HSE12 run on orthorhombic NbCu3Al [No. 63], +0.75% uniaxial strain along [001] finished: calculated bandgap = 0.00 eV
SCAN+rVV10 run on HfZr7 [Immm], +2.4% biaxial strain in the (100) plane, other dimensions held finished: calculated bandgap = 0.00 eV